Calculated properties

With ωB97M-V//ωB97X-D3(BJ), we obtain for the gas-phase release of a singly charged oxygen cation from PtOF⁺ to form PtF (remark: not checked against measurements) a dissociation energy at 0 K of 6.88 eV. With ωB97M-V//ωB97X-D3(BJ), we obtain for the gas-phase dissociation NiCl2(OMe2)⁻ (in loosely held pieces) → NiCl2⁻ + Me2O (remark: not checked against measurements) a dissociation energy at 0 K of 0.24 eV. With ωB97M-V//ωB97X-D3(BJ), we obtain for the gas-phase dissociation AlMe2(StBu)⁺ → AlMe(StBu) + CH3⁺ (remark: not checked against measurements) a dissociation energy at 0 K of 5.08 eV. Calculations on the gas-phase dissociation H2NCH2CH2NH2⁺ → NH2CHCH2NH2⁺ + H (parent molecule: ethylenediamine) with ωB97M-V//ωB97X-D3(BJ) (remark: not checked against measurements) yield a dissociation energy at 0 K of 1.16 eV. With ωB97M-V//ωB97X-D3(BJ), we obtain for the gas-phase dissociation CuCl(PMe3)⁺ → CuCl + PMe3⁺ (remark: not checked against measurements; the double hybrid and the other functionals disagree) a dissociation energy at 0 K of 1.47 eV. Calculations on the gas-phase dissociation NtBu⁺ (rearranged) → tBu⁺ + N (parent molecule: tert-butylnitrene) with ωB97M-V//ωB97X-D3(BJ) (remark: not checked against measurements) yield a dissociation energy at 0 K of 3.72 eV. Calculations on the gas-phase reaction CF3CHO⁻ → CF3CO + H⁻ (parent molecule: trifluoroacetaldehyde) with ωB97M-V//ωB97X-D3(BJ) (remark: not checked against measurements) yield a dissociation energy at 0 K of 3.63 eV. Calculations on removal of one neutral chlorine atom from gaseous HfCl3(NH3)⁻ to leave HfCl2(NH3)⁻ with ωB97M-V//ωB97X-D3(BJ) (remark: not checked against measurements) yield a dissociation energy at 0 K of 5.68 eV. With ωB97M-V//ωB97X-D3(BJ), we obtain for removal of one neutral hydrogen atom from gaseous InH2F⁻ to leave InHF⁻ (remark: not checked against measurements) a dissociation energy at 0 K of 1.82 eV. Calculations on the gas-phase dissociation Ir(acac)(CO)⁺ → Ir(acac) + CO⁺ (acac: acetylacetonato) with ωB97M-V//ωB97X-D3(BJ) (remark: not checked against measurements) yield a dissociation energy at 0 K of 9.78 eV. With ωB97M-V//ωB97X-D3(BJ), we obtain for elimination of a neutral O atom from gaseous ClCO⁻ (a loosely bound anionic complex) to form CCl⁻ (remark: not checked against measurements) a dissociation energy at 0 K of 9.52 eV. Calculations on the gas-phase dissociation GeBr4⁻ → GeBr3⁻ + Br with ωB97M-V//ωB97X-D3(BJ) (remark: not checked against measurements) yield a dissociation energy at 0 K of 1.37 eV. With ωB97M-V//ωB97X-D3(BJ), we obtain for the gas-phase dissociation Ga(iPr)3⁺ → Ga(iPr)2⁺ + iPr (remark: not checked against measurements) a dissociation energy at 0 K of 0.95 eV. Calculations on the gas-phase dissociation NbMe4⁺ → NbMe3⁺ + CH3 with ωB97M-V//ωB97X-D3(BJ) (remark: not checked against measurements) yield a dissociation energy at 0 K of 3.10 eV. With ωB97M-V//ωB97X-D3(BJ), we obtain for the gas-phase dissociation MoO2Cl2(OMe2)⁺ (in loosely held pieces) → MoO2Cl2 + Me2O⁺ (remark: not checked against measurements) a dissociation energy at 0 K of 0.43 eV. With ωB97M-V//ωB97X-D3(BJ), we obtain for removal of one neutral hydrogen atom from gaseous SiHFBr⁻ to leave SiFBr⁻ (remark: not checked against measurements) a dissociation energy at 0 K of 3.20 eV.